Calculated properties

DFT-PBEsol gives Pb substituting for Zr (Pb_Zr) in c-trizirconium tetranitride in I-43d, No. 220 (substituted fraction x = 1/12) a ΔE_sub of 7.66 eV.
DFT-HSE06 predicts that Se substituting for S in BeCd3S4 in P-43m (1 in 16) has a ΔE_sub of 0.18 eV.
DFT-r2SCAN gives As substituting for Mg (As_Mg) in bridgmanite (magnesium metasilicate) in Pnma, No. 62 (substituted fraction x = 1/8) a ΔE_sub of 8.29 eV.
r2SCAN-L gives Nb substituting for Zr (Nb_Zr) in trigonal Zr2In9 in P-3m1, No. 164 (substituted fraction x = 1/6) (remark: doubtful: it includes the strain energy of another functional's geometry) a ΔE_sub of 1.28 eV.
r2SCAN+D4 predicts that In substituting for Cd (In_Cd) (next to 3 S and 1 Se) in rhombohedral Cd2Zn3SSe4 in R3m, No. 160 (substituted fraction x = 1/8) has a ΔE_sub of 1.24 eV.
PET-OMAD-S (machine-learned potential) gives In substituting for Ga (In_Ga) in hexagonal Ba3Ga2Al3 in P63/mmc, No. 194 (substituted fraction x = 1/8) a ΔE_sub of 0.11 eV.
WC gives Al substituting for Be (Al_Be) in tetragonal Li2BeSiTe4 in I-4, No. 82 (substituted fraction x = 1/4) a ΔE_sub of 0.70 eV.
DFT-PBEsol predicts that N substituting for O (next to 1 P) in H2MnPO5 in C2/c (1 in 20) (remark: not the ground state) has a ΔE_sub of 3.84 eV.